{"compound": "ordered Ga0.625Al0.375N", "space_group": "#156", "method": "DFT (PBE)", "lattice constant a [angstrom]": 6.366, "lattice parameter c [angstrom]": 5.168, "ρ [g/cm3]": 4.958, "nearest-neighbor distance averaged over all atoms [angstrom]": 1.928}
{"compound": "Ba3PbNb2O9", "space_group": "#194", "system": "-0.5% biaxial strain in the (0001) plane", "method": "DFT (PBEsol)", "lattice constant a [angstrom]": 5.935, "lattice parameter c [angstrom]": 16.17, "ρ [g/cm3]": 6.387, "nearest-neighbor distance averaged over all atoms [angstrom]": 2.151, "minimum first-shell distance around O [angstrom]": 1.876, "maximum distance from O to its first-shell neighbors [angstrom]": 2.147}
{"compound": "ZrHf3O8", "space_group": "Pmmm", "method": "DFT (PBEsol)", "lattice constant a [angstrom]": 3.209, "unit-cell edge length b [angstrom]": 6.815, "lattice parameter c [angstrom]": 6.822, "ρ [g/cm3]": 8.399, "nearest-neighbor distance averaged over all atoms [angstrom]": 2.078}
{"compound": "TiSTe", "system": "nanosheet, +1.5% uniaxial strain in its plane, at right angles to a shortest lattice vector", "method": "DFT (PBEsol)", "lattice constant a [angstrom]": 3.405, "unit-cell edge length b [angstrom]": 6.178, "nearest-neighbor distance averaged over all atoms [angstrom]": 2.518, "geometric thickness (center to center of the outermost atoms) [angstrom]": 3.756, "minimum first-shell distance around Ti [angstrom]": 2.403, "maximum distance from Ti to its first-shell neighbors [angstrom]": 2.417}